Within PBE+D3, AlIn3N4 [P-43m, no. 215] is found to have an atomic volume of 14.2 A^3/atom.